Computed values

According to r2SCAN+rVV10, a Mo atom (bonded to 2 O and 2 Cl, and to O and Mo of the surface) of intact adsorbed MoO2Cl2 on 0.5 ML O(3-fold hollow)/Mo(110)-(2×1) (adsorbate coverage of 0.89 per nm²) (remark: partly dissociated, with a bond stretched by over 18%) has a shortest bond length Mo-O of 1.79 Å, a longest bond length Mo-O of 2.07 Å, a shortest bond length Mo-Cl of 2.26 Å, a longest bond length Mo-Cl of 2.27 Å, a bond length Mo-O (to the surface) of 2.10 Å and a bond length Mo-Mo (to the surface) of 2.63 Å.